First-principles data

Ba$_2$AsCl (space group P6$_3$/mmc, No. 194) by r2SCAN+rVV10 → heat of formation -1.94 eV/atom
niobium carbide (space group P6$_3$/mmc, No. 194) by r2SCAN, from the optical spectrum → ω$_p$,intra 3.93 eV